Within r2SCAN, LiPtAl2 [Fm-3m] is found to have a formation energy per atom of -0.89 eV per atom. Within r2SCAN, rubidium hydroxide (RbOH) [Pnma, orthorhombic] is found to have a formation energy per atom of -1.38 eV per atom. In the lab, RbOH (P21/m) shows a formation enthalpy of -418.2 kJ/mol (298.15 K). Ca2H2S3 [R-3m, rhombohedral] was studied in PBEsol, where its formation energy per atom equals -1.28 eV per atom. Within r²SCAN+rVV10, NiSn2 [Fm-3m, cubic] is found to have a formation energy per atom of -0.17 eV per atom. boron fluoride oxide (BOF) [Pca2_1, orthorhombic] was studied in r2SCAN, where its formation energy per atom equals -2.76 eV per atom. In the lab, B3O3F3 (phase not stated) shows a formation enthalpy of -2454 kJ/mol (298.15 K, solution calorimetry). Within r2SCAN, o-ScRuSi is found to have a formation energy per atom of -0.94 eV per atom. Within r2SCAN, Li4AsCl [I4_1/amd, tetragonal] is found to have a formation energy per atom of -1.16 eV per atom. Within r²SCAN+rVV10, NiHf2Te2 [R3m, rhombohedral] is found to have a formation energy per atom of -0.44 eV per atom. Within r²SCAN+rVV10, LuBiO4 [R-3m, rhombohedral] (spin-paired calculation) is found to have a formation energy per atom of -2.18 eV per atom. Within r2SCAN, BaAcPd2P2 [P2_1, monoclinic] is found to have a formation energy per atom of -1.17 eV per atom. RbI7 [P2_1/c, monoclinic] was studied in r²SCAN+rVV10, where its formation energy per atom equals -0.41 eV per atom. PdAl3 [Pnma, orthorhombic] was studied in r2SCAN, where its formation energy per atom equals -0.48 eV per atom. Within r²SCAN+rVV10, double perovskite calcium magnesium tungstate is found to have a formation energy per atom of -3.07 eV per atom. Within r2SCAN, MnRhAs [P-62m] is found to have a formation energy per atom of -0.52 eV per atom. Within r2SCAN, LaIrGe3 [I4mm, tetragonal] is found to have a formation energy per atom of -0.77 eV per atom. Within r2SCAN, RbNdO2 [R-3m, rhombohedral] is found to have a formation energy per atom of -2.80 eV per atom. K2Na5O2Cl3 [I4/mmm, tetragonal] was studied in r2SCAN, where its formation energy per atom equals -1.75 eV per atom. Within r²SCAN+rVV10, KTh4Ni4 [Pmmn, orthorhombic] (spin-paired calculation) is found to have a formation energy per atom of -0.26 eV per atom. Within r2SCAN, KCu5S3 [Cmcm] is found to have a formation energy per atom of -0.43 eV per atom. Within r²SCAN+rVV10, ThIrTe [P4/nmm, tetragonal] is found to have a formation energy per atom of -1.00 eV per atom. Within r2SCAN, LaThB2C2 [P2_1/m, monoclinic] is found to have a formation energy per atom of -0.49 eV per atom. Within r²SCAN+rVV10, Cd2Zr3Te8 [R-3m, rhombohedral] (spin-paired calculation) is found to have a formation energy per atom of -0.76 eV per atom. Within r2SCAN, hexagonal InGaO3 [P63/mmc] is found to have a formation energy per atom of -1.97 eV per atom. Within r2SCAN, RbAl(OH)4 [I-4, tetragonal] is found to have a formation energy per atom of -1.75 eV per atom.